Simulation summary

Sc₄Hf₃Ga (P-6m2)
functional: a learned potential, quasi-harmonic to first order, on a structure that the potential relaxed and DFT didn't
axial thermal expansivity (1/c)(dc/dT) at 300 K from an ML potential: 13.9 ppm/K

K₂PbCr₂O₈ (R-3m)
functional: r2SCAN meta-GGA
maximum phonon frequency ω_max at the Gamma point (no NAC): 967 1/cm

BiIn₃O₆ (R3)
functional: r2SCAN meta-GGA
electron effective mass: 0.78 mₑ

Na2Ca3AuSb3 (Amm2)
functional: r2SCAN meta-GGA
electron effective mass: 0.23 mₑ

Zn₄Se₂I₃Br (C2)
functional: HSE06+D3
E_form: -0.78 eV per atom

Sr₂Cu₃O₅ (Cmmm)
functional: r2SCAN, from the optical spectrum
Drude plasma energy ħω_p: 3.35 eV

potassium aluminium tetrafluoride (Ima2)
functional: HSE06 hybrid DFT
computed smallest direct gap: 9.41 eV

BaMg₂(AsO₄)₂ (R-3)
functional: r2SCAN meta-GGA
V/N: 13.0 Å³ per atom

Na2TiO3 (C2/c)
functional: r2SCAN+rVV10
E_form: -2.69 eV per atom
expt.: Na2TiO3 (phase not stated): formation enthalpy = -1591.2 kJ/mol (298 K)

Ba₃HfS₅ (P4/mmm)
functional: r2SCAN+rVV10
magnetization M: 0.00 μB/atom

Zr₂SiTe₂ (R-3m)
functional: r2SCAN meta-GGA
phonon-limited resistivity at 300 K along the most conductive direction (r2SCAN): 20.13 μΩ cm
resistivity anisotropy ρ_max/ρ_min (r2SCAN): 3.41
ρ_ph(77 K) from Ziman's formula with r2SCAN: 3.98 μΩ cm
temperature coefficient of resistivity (TCR) due to electron-phonon scattering at 300 K, calculated with r2SCAN: 0.37 % per K
electron transport lifetime τ_tr at 300 K (Drude model, r2SCAN): 14.6 fs
plasma energy ħω_p (r2SCAN): 3.57 eV

ZnGaAl₂Sb₄ (I-42m)
functional: PBEsol, at 300 K with vibrations
PBEsol volume at 300 K including vibrational effects: 28.66 Å³ per atom